{"formula": "cubic BeZn3S4", "sg": "P-43m, #215", "xc": "DFT (PBEsol)", "conduction-band effective mass [mₑ]": 0.23}
{"formula": "rhombohedral Cu3VO3Te", "sg": "R3m, #160", "xc": "DFT (r2SCAN)", "conduction-band effective mass [mₑ]": 2.73}